DFT results

compound	symmetry	method	electron effective mass m* [m_0]
Tl2MnVI6	R-3	r2SCAN+U	0.96
Cu2MgTe2	P-3m1, No. 164	PBE	0.19